DFT results

* orthorhombic CuYSrS3 (Cmcm, #63): HSE06 calculated VBM–CBM gap 2.30 eV
* orthorhombic AcRb2Br5 (Pnma, #62): HSEsol calculated minimum direct energy gap 5.56 eV, calculated E_g (with SOC) 5.38 eV, D_calc 4.65 g/cm3, energy above the convex hull of competing phases -23 meV/atom